First-principles data

According to r²SCAN + SOC, tetragonal Be$_2$GeP$_4$Si (I$\bar{4}$) has a thermopower S (undoped, a direction, 600 K) of -2 μV K⁻¹, a thermopower S (undoped, a direction, 900 K) of 61 μV K⁻¹, a Seebeck coefficient S$_c$ of the undoped material at 600 K of 140 μV K⁻¹ and a Seebeck coefficient S$_c$ of the undoped material at 900 K of 183 μV K⁻¹. According to r²SCAN, orthorhombic HgP$_2$ (Pna2$_1$) (at 600 K) has a lattice thermal conductivity κ$_L$ in the a direction of 0.87 W m⁻¹ K⁻¹, a κ$_{lat}$ (b axis) of 0.61 W m⁻¹ K⁻¹ and a lattice thermal conductivity along the c axis of 1.1 W m⁻¹ K⁻¹. At the r²SCAN level, cubic MnSe$_4$Zn$_3$ (P$\bar{4}$3m) shows a phonon free energy at 50 K of 26 meV/atom, a phonon free energy at 100 K of 21 meV/atom, a phonon free energy at 200 K of -1 meV/atom, a phonon free energy at 298 K of -34 meV/atom, a phonon free energy at 600 K of -180 meV/atom and a phonon free energy at 1000 K of -433 meV/atom. At the r²SCAN+rVV10 level, Cu2MnGeTe4 (I-42m) shows a mean onsite force constant of the copper atoms of 73 N/m, a mean onsite force constant of the manganese atoms of 88 N/m, a mean onsite force constant of the germanium atoms of 150 N/m and a mean onsite force constant of the tellurium atoms of 123 N/m. At the r²SCAN level, InF2 (C2/c) shows an optical permittivity ε$_{opt}$ of 3.28, an ionic contribution to the dielectric constant of 11.9, a refractive index of 1.81, a birefringence of 0.073, a sub-bandgap reflectance of 0.083 and an electronic polarisability of 5.10 Å³ per formula unit. At the r²SCAN+U level, rhombohedral NiO$_6$Y$_2$Zn (R$\bar{3}$) shows a frequency of the strongest IR mode of 496 cm⁻¹, an intensity of the strongest infrared line of 2013 km/mol, an IR intensity summed over all modes of 7429 km/mol and a highest polar LO phonon frequency of 690 cm⁻¹. According to r²SCAN + SOC, conduction electrons in rhombohedral DyNaS$_2$ (R$\bar{3}$m) has a Seebeck coefficient at 900 K and a carrier concentration of 1e+18 cm⁻³ of -680 μV K⁻¹, a Seebeck coefficient at 900 K and a carrier concentration of 1e+19 cm⁻³ of -482 μV K⁻¹, a Seebeck coefficient at 900 K and a carrier concentration of 1e+20 cm⁻³ of -287 μV K⁻¹ and a Seebeck coefficient at 900 K and a carrier concentration of 1e+21 cm⁻³ of -119 μV K⁻¹. At the r²SCAN and r²SCAN+rVV10 level, tetragonal Ga$_2$S$_4$Te (I4/m) shows a highest polar LO phonon frequency of 368 cm⁻¹.